First-principles data

PET-MAD-S 1.6 (machine-learned potential) gives an I_{Te} center (next to 3 Mo) in TiMoTe4 in P-6m2 (site fraction 1/16) (remark: doubtful: it includes the strain energy of another functional's geometry) a ΔE_sub of 0.6 eV. DFT (PBE) predicts that a H_{i}^{×} center in ordered W0.5Mo0.5Ge0.75Si1.25 in Pm (24-atom supercell, referenced to the pure elements) (remark: doubtful: it includes the strain energy of another functional's geometry) has a defect formation energy of 1.4 eV. r2SCAN meta-GGA predicts that Ba substituting for K in KLaTi2O6 in P4/mmm (1 in 4) has a lattice constant a of 3.928 Å, a length of lattice vector c of 7.841 Å, an average distance from the dopant site to its 12 nearest neighbors of 2.834 Å and a relative change in mean atomic volume of 1.169 %. WC gives ordered Mg0.5Cd0.25Zn0.25O in Pm a m_e* of 0.24 m0. r2SCAN meta-GGA predicts that a V_{Si}^{×} center (next to 3 C) in Si4C3Ge in Amm2 (cell size N_atoms = 32) has an average outward movement of the atoms coordinating the defect site of 0.079 Å and a maximum change in position of a host atom of 1.825 Å. DFT-LDA gives BaCaTiNbO6 in P4mm (remark: doubtful: it includes the strain energy of another functional's geometry) an E_form of -3.3 eV/atom. MACE-MPA-0 (machine-learned potential) predicts that Ni2Au in C2/m has an atomic volume of 13 A^3/atom. revPBE predicts that a (001) film of RuPt4 (slab thickness ca. 14 Å, Miller indices {110} in the underlying cubic lattice, Au substitution at the outermost Pt positions) has a density of states N(E) averaged over approximately E_F ± 0.2 eV of 1.219 states/eV per atom.